Calculated properties

compound	symmetry	system	functional	remark	result	expt.
TlRhCs$_2$H$_6$	Fm$\bar{3}$m, cubic	-	DFT-r2SCAN	-	enthalpy of formation -0.25 eV/atom	-
GdBrCl	R3m	-	HSE06+D3	-	enthalpy of formation -2.12 eV/atom	-
strontium gallium tantalate (Sr$_2$GaTaO$_6$)	I4/m, tetragonal	-	DFT-r2SCAN	-	ion-clamped dielectric constant (r²SCAN) 4.17	-
vanadium monoxide (VO)	Pmmn, orthorhombic	-	r2SCAN+U+rVV10	-	enthalpy of formation -2.15 eV/atom	VO (face-centred cubic, Fm-3m): formation enthalpy = -431.8 kJ/mol (298 K)
PtTeCl	C2/m, monoclinic	-	DFT-HSE06	-	calculated direct band gap 2.20 eV	-
ThSrBaO$_4$	Cmc2$_1$, orthorhombic	-	DFT-r2SCAN	-	enthalpy of formation -3.38 eV/atom	-
Ni$_2$Co$_3$Y	P6/mmm, hexagonal	double counting: fixed, kelvin: 600	PBEsol+DMFT at 600 K with a fixed double counting, paramagnetic	-	PM-state E$_{gap}$ (DMFT) 0.0 eV; m*/m$_{band}$ (DMFT) 2.1; Sommerfeld coefficient γ per formula unit from DMFT 78.5 mJ/(mol K²); maximum persistent local moment μ$_{loc}$ (one Cartesian component, paramagnetic DMFT) 0.7 μB; largest DMFT instantaneous on-site magnetic moment (z component) 1.59 μB	-
rubidium hexachloroplumbate (Rb$_2$PbCl$_6$)	Fm$\bar{3}$m, cubic	-	DFT-r2SCAN	-	volumetric mass density 3.60 g/cm^3; energy above the lowest-energy combination of other phases -46 meV per atom; crystal binding energy relative to isolated atoms 2.91 eV/atom	-
Al$_4$MnTh$_2$	Cmcm, orthorhombic	-	DFT-r2SCAN	-	enthalpy of formation -0.42 eV/atom	-
RuInSr$_2$O$_6$	P4$_2$/n, tetragonal	-	DFT-r2SCAN	-	maximal altermagnetic spin-splitting energy 0.08 eV; mean altermagnetic spin-splitting energy ⟨ΔE⟩ 0.013 eV; energy by which the lowest altermagnetic ordering is favored over its best non-AM competitor 2.4 meV per magnetic atom	-
MnCrO4	I41/a	-	r2SCAN+U	-	enthalpy of formation -1.94 eV/atom	-
CuPt$_2$Li	Cmmm, orthorhombic	-	DFT-r2SCAN	-	volumetric mass density 14.33 g/cm^3; crystal binding energy relative to isolated atoms 4.59 eV/atom; electronic density of states at the Fermi level N(E$_F$) 0.68 per eV per atom	-
sodium lanthanum titanate (NaLaTi$_2$O$_6$)	R32, rhombohedral	-	DFT-r2SCAN	-	cell volume per atom 11.5 Å^3/atom	-
MgBe2O3	Cmc21	-	DFT-r2SCAN	-	enthalpy of formation -2.92 eV/atom	-
TiZrBa$_2$N$_4$	P4/nmm, tetragonal	-	DFT-r2SCAN	-	cell volume per atom 17.1 Å^3/atom	-
TaAg$_2$CsTe$_4$	P2, monoclinic	-	DFT-r2SCAN	-	enthalpy of formation -0.55 eV/atom	-
FeMnLiF$_6$	R3, rhombohedral	-	r2SCAN+U	-	net magnetic moment μ 0.00 μB per atom	-
cesium silver iron chloride double perovskite	-	-	r2SCAN+U+rVV10	-	volumetric mass density 4.03 g/cm^3	-
GaZnPt$_2$Sr	I4mm, tetragonal	-	DFT-r2SCAN	-	enthalpy of formation -0.77 eV/atom	-
W$_2$PrB$_6$	Immm, orthorhombic	-	DFT-PBE	-	volumetric mass density 9.84 g/cm^3; electronic density of states at the Fermi level N(E$_F$) 0.26 per eV per atom	-
Pd$_2$Gd$_3$N$_3$	I4/mmm, tetragonal	-	DFT-PBE	-	enthalpy of formation -1.15 eV/atom	-
Sb$_2$H$_3$P$_3$O$_9$	P$\bar{1}$, triclinic	-	r2SCAN+rVV10	-	volumetric mass density 3.47 g/cm^3; energy above the lowest-energy combination of other phases 50 meV per atom; crystal binding energy relative to isolated atoms 4.51 eV/atom	density = 3.33 g/cm³ (triclinic, single crystal)
ZnSrOSe	P6$_3$mc, hexagonal	-	r2SCAN+rVV10	-	net magnetic moment μ 0.00 μB per atom	-
Hg$_2$Ce	P6/mmm, hexagonal	-	DFT-r2SCAN	-	maximum local moment m$_{max}$ 1.24 μB	-
Rb2HgGeO4	I-4	-	r2SCANh	-	calculated direct band gap 2.83 eV; volumetric mass density 5.89 g/cm^3; energy above the lowest-energy combination of other phases 22 meV per atom	-
Mn$_2$NaAsS	P2/m, monoclinic	-	DFT-r2SCAN	-	maximum local moment m$_{max}$ 4.05 μB; magnetic polarization J 0.00 T; E(lowest non-FM order) − E(FM) -324 meV per magnetic atom	-
Zn$_4$CsSbAs$_2$	R$\bar{3}$m, rhombohedral	-	DFT-r2SCAN	-	energy above the lowest-energy combination of other phases 34 meV per atom; electronic density of states at the Fermi level N(E$_F$) 0.031 per eV per atom	-
bromine trifluoride (BrF$_3$)	Cmc2$_1$, orthorhombic	-	DFT-r2SCAN	-	enthalpy of formation -0.92 eV/atom	-
AlLi$_2$F$_5$	P$\bar{1}$, triclinic	-	DFT-r2SCAN	-	cell volume per atom 9.3 Å^3/atom	-
PdSiBr$_7$	P$\bar{1}$, triclinic	-	DFT-r2SCAN	the magnetic order is undecided	maximum local moment m$_{max}$ 0.48 μB; magnetic polarization J 0.04 T; E(lowest non-FM order) − E(FM) 0.0 meV per magnetic atom	-
BiCd$_2$O$_6$As	Cmc2$_1$, orthorhombic	-	DFT-HSE06	-	calculated direct band gap 3.75 eV	-
tetragonal EuIr3P	P4/nmm	-	DFT-r2SCAN	-	maximum local moment m$_{max}$ 6.52 μB; magnetic polarization J 0.00 T; magnitude of the spin polarisation P at the Fermi energy 0.0 %; E(lowest non-FM order) − E(FM) -13 meV per magnetic atom	-